First-principles data

crystal  space group  case  theory  remark  result
gas-phase reaction In(NMe2)2(OH) → In(NMe2)(OH) + NMe2  -  -  a collision-limit estimate on ωB97M-V//PBE0-D3(BJ)  not checked against measurements  log10 of an upper bound on the high-pressure rate constant in s⁻¹ (300 °C) -1.0; log10 of an upper bound on the high-pressure rate constant in s⁻¹ (400 °C) 2.1
quartz (silicon dioxide)  P3221  Tc replacing Si, charge +1, spin 1, about C2 symmetry, nucleus: O with 2 Si at 1.60 to 1.62 Å, 3.53 Å from the atom with the most spin, mean of 2 alike  DD-PBE0 on HSE06 geometries  -  isotropic ¹⁷O hyperfine coupling a -0.41 MHz; axial ¹⁷O hyperfine coupling b (A∥ = a + 2b) -0.30 MHz; quadrupole coupling eQVzz/h of ¹⁷O -5.37 MHz; net spin on the atom (in its Voronoi cell) 0.001 electrons
wurtzite ZnO  P63mc  Re on Zn's site, net spin 2 μB at charge +3 and 3 μB at charge +2  DD-r2SCAN  from an extrapolated curve; such barriers missed their lab check, and real ones can be far lower  classical capture barrier from the configuration-coordinate curves (electron capture at charge +3) 0.04 eV; Marcus capture barrier (electron capture at charge +3) 0.04 eV; Marcus capture barrier (hole capture at charge +2) 0.14 eV
interstitial Cu at the Σ3 (112)[1-10] symmetric tilt grain boundary in rock-salt TiN  -  lowest-energy interstitial site, one solute atom per 0.88 nm²  r2SCAN meta-GGA  not checked against measurements  segregation energy from an interstitial site in bulk TiN (negative if bound) -5.89 eV
amorphous In-Ga-O with In:Ga = 1:2  -  Ga atom (bonded to 4 O at 1.82 to 1.87 Å), pristine, quenched model 7  HSE06 on r2SCAN geometries  such values missed their lab check; a learned potential made the glass  quadrupole coupling C_Q of ⁷¹Ga 18.0 MHz
clean GaAs(110) surface  -  etch step (*As)2(*AsH)GaBr → the surface without it + GaBr(g) (GaBr leaving; once the site has reacted with 1 HBr), 1.35 nm² slab model  RPBE//r2SCAN+rVV10  not checked against measurements; a spin crossing wasn't calculated; it's only for a move to another site; the saddle may be that of another motion  overall barrier (largest rise from any state to a later one, desorption included) 2.10 eV
amorphous SiOCN containing 11 atomic percent hydrogen (modeled as Si40O40N18C10H14)  -  reaction Si-O + H2S → Si-SH + H-O of one molecule with one Si-O bond, one site chosen for a low-lying TS, d(Si–O) = 1.63 Å, ∠Si–O–Si = 156°, 4 O on the attacked Si, 2 Si on the leaving O  transition-state theory on r2SCAN+rVV10  not checked against measurements; the glass is a bond-switching model; no tunnelling or back reaction  log10 of the prefactor in s⁻¹ (including the zero-point term, 900 °C) 10.2
rearranged form of amorphous HfO2 with F, then modified (added HF: 6.7 per nm²)  -  recoil ejection of HfF5 from the surface, HfF5 kicked as a unit along the outward surface normal, shared ligands included, bound by 2 Hf-F and 3 F-Hf bonds, Hf 1.62 Å below the topmost atom, 1.19 nm² supercell, T = 0 K  r2SCAN meta-GGA  not checked against measurements; a learned potential made the glass  frozen-atom removal energy (to take neutral HfF5 far away with every atom frozen) 12.71 eV
beta-silicon nitride  -  B replacing Si paired with a Si antisite on the N site, charge +1, spin 1/2, on the N site with 3 Si at a mean 1.73 Å, about C1 symmetry, nucleus: Si with 4 N at 1.71 to 1.86 Å, 2.83 Å from the atom with the most spin  HSE06 hybrid DFT  the isotropic part lacks core polarization  isotropic ²⁹Si hyperfine coupling a -15.8 MHz; axial ²⁹Si hyperfine coupling b (A∥ = a + 2b) -1.27 MHz
W(CO)6 adsorbed on Ge(100)-(2×1), with one H on each dimer atom  -  coverage 0.78 per nm², intact  HSE06-D3//r2SCAN+rVV10  not checked against measurements  adsorption energy (negative if bound) -0.61 eV
a-In–Ga–Zn–O with cation ratio In:Ga:Zn = 1:1:4  -  O atom (bonded to 2 Ga and 1 Zn; 3.22 Å from the defect) at an O vacancy (charge +2; the missing O was bonded to 1 Ga and 2 Zn; nearest metals Zn at 2.1 Å, Zn at 2.3 Å, Ga at 2.9 Å, Zn at 3.1 Å and Zn at 3.2 Å)  LAK on r2SCAN geometries  such values missed their lab check; a learned potential made the glass  quadrupole coupling C_Q of ¹⁷O 3.74 MHz
Si(100)-(2×1), with one H on each dimer atom  -  band of the bend of CH bonded to two C (mixed with the C-O stretch of O bonded to C and Ir; the higher in wavenumber of 2 such; 2 modes per cell) at the reacting site after the step Si-H* + Ir(acac)3 → Si-Ir(acac)2* + Hacac, 1.2 nm² cell  DFT (PBEsol)  not checked against measurements; the product may have lower forms  infrared intensity (per cell, field normal to the surface) 0.1 km/mol
Si-for-Ru substitution in amorphous Ru46W28N26  -  averaged over the different sites  PBEsol on r2SCAN geometries  not checked against measurements; a learned potential made the glass; only 2 sites gave a value  substitution energy (against bulk Si and bulk Ru) -1.07 eV
amorphous In-Ga-O with In:Ga = 1:5  -  O atom (bonded to 4 Ga; 3.61 Å from the defect) at an O vacancy holding two H (charge 0; as two H on metals; the missing O was bonded to 3 Ga; nearest metals Ga at 1.9 Å, Ga at 1.9 Å, Ga at 2.1 Å, Ga at 3.1 Å and Ga at 3.6 Å)  LAK on r2SCAN geometries  such values missed their lab check; a learned potential made the glass  quadrupole coupling C_Q of ¹⁷O -3.03 MHz
Pca2₁ ZrO2 with 6.25% Er on cation sites, compensated by vacancies on 1.56% of O sites  -  biaxially strained (-2%) (001) film, single Zr30Er2O63 SQS, coherent polarization reversal through the tetragonal structure  DFT (PBEsol)  the same calculation in r2SCAN+rVV10 missed its lab check; real films switch at far lower fields  intrinsic coercive field from the path's steepest slope (forward) 7.6 MV/cm; intrinsic coercive field from the path's steepest slope (backward) 6.9 MV/cm
zinc-blende ZnSe  F-43m  Nb replacing Zn  HSE06 hybrid DFT  less sure for a partly filled d or f shell; a charge may not be stable; the host's gap may be too narrow  transition level above valence band (+3/+2) 0.03 eV; transition level below conduction band (+3/+2) 2.39 eV